Oxygen at the nitrogen position adjacent to a boron-on-nitrogen antisite in h-boron nitride (at the measured lattice, charge 0, spin 1/2, about C1 symmetry, nucleus: B with 2 N at 1.45 Å and 1 B at 1.58 Å, 1.58 Å from the atom with the most spin) was studied in PBEsol on HSE06 geometries, where its isotropic ¹¹B hyperfine coupling constant equals -11.7 MHz, its dipolar hyperfine coupling T of ¹¹B (A∥ = a_iso + 2T) equals 4.07 MHz, its CQ(¹¹B) equals 4.20 MHz and its Voronoi atomic spin population ρ equals 0.074 electrons.

Within r2SCAN on HSE06 geometries, a vacant oxygen site adjacent to boron at the magnesium position in MgO (magnesium monoxide) (charge 0, spin 1/2, about Cs symmetry, nucleus: B with 2 O at 1.50 Å and 3 Mg at 2.48 to 2.51 Å, part of the defect and with the most spin) (remark: in a test radical the isotropic part was over 25% off the all-electron value) is found to have an isotropic ¹¹B hyperfine coupling constant of 629 MHz and a dipolar hyperfine coupling T of ¹¹B (A∥ = a_iso + 2T) of 31.3 MHz.